Calculated properties

## wurtzite GaN (P63mc), Mn on Ga's site next to a vacancy of Ga, charge -2, spin 3/2, about Cs symmetry, nucleus: Ga with 4 N at 1.92 to 1.96 Å, 3.17 Å from the atom with the most spin, mean of 2 alike
HSE06 results
remark: may be spin-contaminated; the isotropic part lacks core polarization
gallium-69 hyperfine parameter along the principal axis of weakest coupling: 46.3 MHz
middle principal value of A(⁶⁹Ga) by magnitude: 46.7 MHz
⁶⁹Ga principal hyperfine coupling constant (largest in magnitude): 53.2 MHz